Computed values

Crystal & Symmetry & System & Theory & Remark & Result \\
\hline
Cl substituting for O in a Ti$_3$AlC(001)/monoclinic HfO$_2$(001)/Ti$_3$AlC(001) stack & - & 8.8 Å from the electrode's outer plane at interface 1, in the monoclinic HfO2, at a site bonded to 3 Hf, 7.5×10¹³ per cm² & r2SCAN & one site in one model; far spins add noise; not checked against measurements & defect formation energy at the electrode Fermi level, referenced to Cl$_2$ and O$_2$ molecules 5.54 eV \\
4-atom Ta cluster on the clean buckled-dimer Si(100)-p(2×2) surface & - & lowest form found, unreacted with the surface & r2SCAN+rVV10 & this method missed its lab check; an atom lies within the surface; rests on an intact structure that is metastable against reacting with the surface; the flat form isn't level & energy to split into supported clusters of 2 and 2 atoms 2.47 eV \\
wurtzite Al0.75Sc0.25N with Mg on 8.33% of the cation sites and Ti on 8.33% of the cation sites & - & stress-free, one quasi-random Al28Sc12Ti4Mg4N48 cell & HSE06 & - & static relative permittivity ε$_r$ normal to c at constant strain 9.56; κ$_{33}$ (static, fixed strain) 13.70 \\
reaction AlH(hfac)* → Al(hfac)* + H* on Rh(111) & - & hfac: hexafluoroacetylacetonate & r2SCAN+rVV10//rev-vdW-DF2 & the same calculation in rev-vdW-DF2 missed its lab check; the slab's lower magnetic state isn't used & transition-state energy relative to the adsorbed reactant 0.12 eV \\
interfacial Co in the Cu(111)/N-TiN(111) coincidence interface (N-terminated TiN) & - & substituting on the most open Cu site, one solute atom per 0.66 nm², matched at 4:3 surface cells, rotated by 30°, TiN strained by -2.4% and -2.4% & r2SCAN & not checked against measurements; an idealized interface, with no sites tried inside the TiN & segregation energy ΔE$_{seg}$ from a bulk Cu substitutional site (negative if bound) -0.01 eV \\
monoclinic zirconia & - & interstitial W atom, in the lowest form on its migration path & PBEsol & a rival form or path lies close; not checked against measurements & min eig(P$_{ij}$), elastic dipole tensor, q = +2, E$_F$ − E$_{VBM}$ = 0 (positive for expansion) 7.2 eV; second-largest principal value of the elastic dipole tensor P$_{ij}$ at q = +2 with the Fermi level at the valence band edge (positive sign for expansion) 18.3 eV; highest principal component of the elastic dipole tensor, P$_{max}$ (charge state +2, Fermi level at the valence band maximum, positive for expansion of the host) 21.2 eV \\
bond scission of adsorbed CH$_2$CNHCH that gives CH$_2$CNHC* and H* on ruthenium (0001) & - & - & rev-vdW-DF2 & not checked against measurements & reaction energy relative to isolated adsorbed species, without coadsorbate interactions -0.26 eV \\
β-Si3N4(0001) with 6.0 NH2 and 6.0 NH per nm² & - & intact adsorbed HfBr4, coverage 0.67 per nm² & r2SCAN on r2SCAN+rVV10 geometries & - & ΔVL on adsorption with respect to the adsorbate-free substrate 1.43 eV \\
(30-34)[1-210] symmetric tilt grain boundary of hcp Ti & - & - & PBEsol + Landauer transport & the same calculation in r2SCAN missed its lab check; its magnetic state is unsure & resistance-area product 2.47 fΩ m²; average reflection probability R 61.7 %; ballistic Landauer conductance per unit area 0.2501 ×10¹⁵ S/m² \\
α-germanium selenide & - & S substitutional on Se & r2SCAN+rVV10 & - & Q$_{Bader}$(S), q = 0 -0.87 e \\
amorphous 1:2:1 indium-gallium-zinc oxide & - & O atom (bonded to 3 Ga at 1.85 to 1.91 Å), defect-free, quenched sample 1 & r2SCAN with semicore states & such values missed their lab check; a learned potential made the glass & ¹⁷O quadrupole coupling constant (C_Q) 4.44 MHz \\
SiI$_4$(ads) → SiI$_3$(ads) + I(ads) on TiSi(210) (Si termination, b < c < a setting) & - & - & harmonic transition-state theory on RPBE//rev-vdW-DF2 & an adsorbate has partly split; it probably has a faster way to split & decadic logarithm of the forward rate coefficient in s⁻¹ at 200 °C 11.5; decadic logarithm of the forward rate coefficient in s⁻¹ at 300 °C 11.7; decadic logarithm of the forward rate coefficient in s⁻¹ at 400 °C 11.7; lg(k$_{rev}$/s⁻¹) at 300 °C, site-normalised, unit coverages 7.0 \\
the aqueous cleavage of the Si-O bond of SiF2-O in the ring SiF2O(SiH2O)3 (a cluster model of SiO2) by HF & - & 3 further explicit waters, etchant at 1 mol/L, associative path & ωB97M-V/SMD//B3LYP-D4 & this method missed its lab check & ΔE$_{elec}$ of the adduct intermediate Int3 vs. separated reactants -48.0 kJ mol⁻¹; ΔE$_{el}$ for separated reactants → Int4 (adduct) -48.2 kJ mol⁻¹; electronic energy of the fourth saddle point (Si–O dissociation step) relative to the separated-reactant asymptote -30.2 kJ mol⁻¹; electronic energy of the exit-channel complex relative to the separated-reactant asymptote -44.2 kJ mol⁻¹ \\
Σ67(337)[1-10] symmetric tilt boundary in an fcc Au bicrystal & - & - & RPBE & the same calculation in r2SCAN missed its lab check; a lower structure may exist; may depend on the cell's size & excess energy of the grain boundary per unit area 0.226 J m-2 \\
Cu$_3$AsS$_4$ & P-43m & r2SCAN structure & HSE06 + Boltzmann transport with a constant mean free path & not checked against measurements & orbital contribution to the transverse MR ratio (3-axis avg., B·λ = 100 T·nm) 2.8 %; orbital contribution to the transverse MR ratio (3-axis avg., B·λ = 1000 T·nm) 95 %; orbital contribution to the longitudinal magnetoresistance at Bλ = 100 T nm, averaged over x, y and z 2.1 %; orbital contribution to the longitudinal magnetoresistance at Bλ = 1000 T nm, averaged over x, y and z 25 % \\
cadmium selenide (CdSe) & F-43m & intrinsic SF on (111) & HSE06 on r2SCAN geometries & - & planar fault energy -1.0 mJ/m² \\
the reaction AlH2F* → AlHF* + H* on Al-terminated RuAl(100) & - & - & harmonic transition-state theory on RPBE//rev-vdW-DF2 & - & decadic logarithm of the forward rate coefficient in s⁻¹ at 200 °C 3.2; decadic logarithm of the forward rate coefficient in s⁻¹ at 300 °C 5.0; decadic logarithm of the forward rate coefficient in s⁻¹ at 400 °C 6.3; lg(k$_{rev}$/s⁻¹) at 300 °C, site-normalised, unit coverages 8.5; reactive sticking coefficient at 300 °C (log10) 0.0 \\
amorphous InZnO_x (In/Zn = 1/3) & - & Zn atom (bonded to 4 O; 3.50 Å from the defect) at an O vacancy holding one H (charge +1; as H on metal; the missing O was bonded to 1 In and 3 Zn; nearest metals In at 1.9 Å, Zn at 2.0 Å, Zn at 2.0 Å, Zn at 2.3 Å and Zn at 3.4 Å) & HSE06 on r2SCAN geometries & such values missed their lab check; a learned potential made the glass; includes a lasting rearrangement of the glass; the sign means little, as η is near 1 & electric quadrupole interaction constant C_Q(⁶⁷Zn) -10.1 MHz \\
3C-SiC & F-43m & Al migration by the interstitial mechanism, path: the lowest for long-range travel, charge +3 & r2SCAN & not checked against measurements & migration energy E$_m$ at ΔV/V$_0$ = -1.5% (hydrostatic) 3.089 eV; migration energy E$_m$ at ΔV/V$_0$ = +1.5% (hydrostatic) 3.016 eV; diffusion barrier with -2% equibiaxial strain applied in the (001) plane (most favourable orientation) 3.098 eV; diffusion barrier with +2% equibiaxial strain applied in the (001) plane (most favourable orientation) 2.965 eV; lowest migration barrier over all orientations with uniaxial stress along [110] giving -1% strain 3.021 eV; lowest migration barrier over all orientations with uniaxial stress along [110] giving +1% strain 2.990 eV \\
wurtzite AlN:Hf with 6.25% cation-site substitution and 2.08% of cation sites vacant for charge compensation & - & (0001) film at +1% biaxial strain, one quasi-random Al44Hf3N48 cell & r2SCAN+rVV10 & not checked against measurements & unit-cell parameter a 3.170 angstrom; c-axis lattice constant 4.960 angstrom \\
Mo(110) bearing a Cp adlayer & - & 1.75 nm² cell & rev-vdW-DF2 & - & work function at a coverage of 0.6 per nm² 4.41 eV; average Bader charge per adsorbate at a coverage of 0.6 nm⁻² -0.92 e; work function at a coverage of 1.1 per nm² 4.06 eV; average Bader charge per adsorbate at a coverage of 1.1 nm⁻² -0.96 e; work function at a coverage of 1.7 per nm² 3.71 eV; average Bader charge per adsorbate at a coverage of 1.7 nm⁻² -1.00 e \\
intermediate in the aqueous cleavage of the Si-Si bond of Si(GeH3)2(OH)-SiH3 (a cluster model of SiGe) by HF & - & 3 further explicit waters, etchant at 1 mol/L, associative path; at this point: adduct & ωB97M-V/SMD//B3LYP-D4 & - & Wiberg bond index of the Si–Si bond to the leaving group 0.93; IAO atomic charge at the Si centre 0.86 e; IAO charge on the leaving Si 0.34 e; Wiberg bond index of the newly formed Si–F bond 0.38 \\
nickel monoaluminide (NiAl) & Pm-3m & vacancy-assisted Sn migration, on Al's site, paired with a vacancy of Al & PBEsol on r2SCAN geometries & not checked against measurements & E$_b$(solute–vacancy), with E$_b$ > 0 for attraction 0.51 eV \\
amorphous Al2O3 with 7.2 F per nm² & - & F atom (bonded to Al of the surface) of reacted XeF2 (split into Xe (with no bond to the surface) and 2 × F (on Al)), coverage 0.90 per nm² & PBEsol ΔSCF on r2SCAN+rVV10 geometries & not checked against measurements; one small patch, and a learned potential made the glass; the surface is metastable, as it has a lower form; other products may be lower & F 1s CLS vs. Xe-bonded F in gas-phase XeF$_2$ -0.80 eV \\